Computed values

Q: What does r²SCAN on r²SCAN+rVV10 geometries give for Ta-substituted 2H-MoTe₂ (P63/mmc, 4.17% of Mo replaced, N_Ta = 5.4×10²⁰ cm⁻³) (non-SOC calculation, bulk layered phase, ordered array of charge-neutral dopants, undoped lattice constants from r2SCAN+rVV10) (remark: the same calculation in HSE06 missed its lab check)?
A: The rigid-band c-axis hole optical mass of the dopant-free host at the same carrier concentration is 2.08 m₀ and the Drude optical mass transverse to c for the rigid valence bands of the undoped host with the same number of holes is 1.04 m₀.

Task: estimate the TASK on r²SCAN geometries result for SnO2 (P42/mnm) with I on 1.04% of the O sites (5.7×10²⁰ cm⁻³) (periodic array of neutral dopants, at the undoped r2SCAN lattice, site symmetry m, no spin-orbit coupling) (remark: the same calculation in HSE06 missed its lab check; another form is close in energy, and other methods may prefer it).
Answer: c-axis electron conductivity mass of the pristine host under equivalent rigid-band n-type doping 0.317 m₀ and rigid-band optical mass m*_opt perpendicular to c of the undoped crystal at matched electron density 0.383 m₀

Task: estimate the TASK on r²SCAN geometries result for GaAlAs2 (P-4m2) with Te on 1.56% of the As sites (3.4×10²⁰ cm⁻³) (ordered alloy, periodic array of neutral dopants, at the undoped r2SCAN lattice, no spin-orbit coupling) (remark: the same calculation in HSE06 missed its lab check).
Answer: c-axis electron conductivity mass of the pristine host under equivalent rigid-band n-type doping 0.320 m₀ and rigid-band optical mass m*_opt perpendicular to c of the undoped crystal at matched electron density 0.265 m₀

Q: What does LAK on r²SCAN geometries give for anatase TiO₂:Sb (I41/amd) with Sb_Ti on 6.25% of Ti sites, 1.8×10²¹ cm⁻³ (neutral dopants arranged periodically, fixed undoped r2SCAN cell, without spin-orbit interaction) (remark: the same calculation in HSE06 missed its lab check)?
A: The c-axis electron conductivity mass of the pristine host under equivalent rigid-band n-type doping is 13.5 m₀ and the rigid-band optical mass m*_opt perpendicular to c of the undoped crystal at matched electron density is 0.782 m₀.

Q: What does TASK on r²SCAN geometries give for anatase-phase TiO₂ (space group I41/amd) with 3.12% of the Ti atoms replaced by Ta (9.1×10²⁰ cm⁻³) (neutral dopants arranged periodically, fixed undoped r2SCAN cell, without spin-orbit interaction) (remark: the same calculation in HSE06 missed its lab check)?
A: The c-axis electron conductivity mass of the pristine host under equivalent rigid-band n-type doping is 6.26 m₀ and the rigid-band optical mass m*_opt perpendicular to c of the undoped crystal at matched electron density is 0.638 m₀.

Task: estimate the HSE06 on r²SCAN geometries result for GaAlAs₂:Be (P-4m2, 12.5% of Ga sites, [Be] = 1.4×10²¹ cm⁻³) (ordered alloy, periodic dopants in charge state q = 0, undoped lattice parameters from r2SCAN, w/o SOC) (remark: this method missed its lab check).
Answer: rigid-band c-axis hole optical mass of the dopant-free host at the same carrier concentration 0.493 m₀ and Drude optical mass transverse to c for the rigid valence bands of the undoped host with the same number of holes 0.495 m₀

Q: What does LAK on r²SCAN geometries give for anatase TiO₂:Ta (I41/amd) with Ta_Ti on 6.25% of Ti sites, 1.8×10²¹ cm⁻³ (neutral dopants arranged periodically, fixed undoped r2SCAN cell, without spin-orbit interaction) (remark: the same calculation in HSE06 missed its lab check)?
A: The c-axis electron conductivity mass of the pristine host under equivalent rigid-band n-type doping is 13.5 m₀ and the rigid-band optical mass m*_opt perpendicular to c of the undoped crystal at matched electron density is 0.782 m₀.

Task: estimate the HSE06 on r²SCAN geometries result for InGaZnO4 (R3m) with Te on 11.1% of the In sites (1.4×10²¹ cm⁻³) (crystal with Ga and Zn in separate layers, periodic array of neutral dopants, at the undoped r2SCAN lattice, site symmetry m, no spin-orbit coupling) (remark: this method missed its lab check; another form is close in energy, and other methods may prefer it).
Answer: c-axis electron conductivity mass of the pristine host under equivalent rigid-band n-type doping 0.534 m₀ and rigid-band optical mass m*_opt perpendicular to c of the undoped crystal at matched electron density 0.424 m₀

Task: estimate the LAK on r²SCAN geometries result for selenium-doped P6₃mc InN with 2.78% substitution on the nitrogen sublattice (8.9×10²⁰ dopant atoms/cm³) (neutral dopants arranged periodically, fixed undoped r2SCAN cell, without spin-orbit interaction) (remark: the same calculation in HSE06 missed its lab check).
Answer: c-axis electron conductivity mass of the pristine host under equivalent rigid-band n-type doping 0.391 m₀ and rigid-band optical mass m*_opt perpendicular to c of the undoped crystal at matched electron density 0.425 m₀

Q: What does LAK on r²SCAN geometries give for anatase TiO₂:H (I41/amd) with H_O on 3.12% of O sites, 1.8×10²¹ cm⁻³ (neutral dopants arranged periodically, fixed undoped r2SCAN cell, without spin-orbit interaction) (remark: the same calculation in HSE06 missed its lab check)?
A: The c-axis electron conductivity mass of the pristine host under equivalent rigid-band n-type doping is 13.5 m₀ and the rigid-band optical mass m*_opt perpendicular to c of the undoped crystal at matched electron density is 0.782 m₀.

Q: What does r2SCAN give for substitutionally Ga-doped w-CdS (P6₃mc), Ga_Cd at 2.78% site fraction of the Cd sublattice, 5.5×10²⁰ cm⁻³ (periodically repeated neutral impurity, at the pure host's r2SCAN+rVV10 lattice constants, SOC not included) (remark: the same calculation in HSE06 missed its lab check)?
A: The c-axis electron conductivity mass of the pristine host under equivalent rigid-band n-type doping is 0.354 m₀ and the rigid-band optical mass m*_opt perpendicular to c of the undoped crystal at matched electron density is 0.387 m₀.

Q: What does r²SCAN on r²SCAN+rVV10 geometries give for HfS2 (P-3m1) with N on 2.08% of the S sites (6.2×10²⁰ cm⁻³) (bulk layered crystal, periodic array of neutral dopants, at the undoped r2SCAN+rVV10 lattice, no spin-orbit coupling) (remark: the same calculation in HSE06 missed its lab check)?
A: The rigid-band c-axis hole optical mass of the dopant-free host at the same carrier concentration is 0.402 m₀ and the Drude optical mass transverse to c for the rigid valence bands of the undoped host with the same number of holes is 1.87 m₀.

Task: estimate the TASK on r²SCAN geometries result for GaAlAs₂ (P-4m2) doped with silicon to 3.4×10²⁰ cm⁻³ (1.56% of the arsenic sites) (ordered alloy, periodic dopants in charge state q = 0, undoped lattice parameters from r2SCAN, w/o SOC) (remark: the same calculation in HSE06 missed its lab check).
Answer: rigid-band c-axis hole optical mass of the dopant-free host at the same carrier concentration 0.460 m₀ and Drude optical mass transverse to c for the rigid valence bands of the undoped host with the same number of holes 0.466 m₀

Q: What does LAK on r²SCAN geometries give for GaAlAs₂ (P-4m2) doped with beryllium to 6.8×10²⁰ cm⁻³ (6.25% of the gallium sites) (ordered alloy, periodic dopants in charge state q = 0, undoped lattice parameters from r2SCAN, w/o SOC) (remark: the same calculation in HSE06 missed its lab check)?
A: The rigid-band c-axis hole optical mass of the dopant-free host at the same carrier concentration is 0.498 m₀ and the Drude optical mass transverse to c for the rigid valence bands of the undoped host with the same number of holes is 0.499 m₀.

Task: estimate the r2SCAN result for rutile GeO₂ (P42/mnm) doped with H on 2.08% of the O sites (1.5×10²¹ cm⁻³) (neutral dopants arranged periodically, fixed undoped r2SCAN cell, without spin-orbit interaction) (remark: the same calculation in HSE06 missed its lab check).
Answer: c-axis electron conductivity mass of the pristine host under equivalent rigid-band n-type doping 0.430 m₀ and rigid-band optical mass m*_opt perpendicular to c of the undoped crystal at matched electron density 0.530 m₀

Q: What does LAK on r²SCAN+rVV10 geometries give for Sb-substituted 2H-MoS₂ (P63/mmc, 2.08% of S replaced, N_Sb = 7.7×10²⁰ cm⁻³) (non-SOC calculation, bulk layered phase, ordered array of charge-neutral dopants, undoped lattice constants from r2SCAN+rVV10) (remark: the same calculation in HSE06 missed its lab check)?
A: The rigid-band c-axis hole optical mass of the dopant-free host at the same carrier concentration is 1.05 m₀ and the Drude optical mass transverse to c for the rigid valence bands of the undoped host with the same number of holes is 0.781 m₀.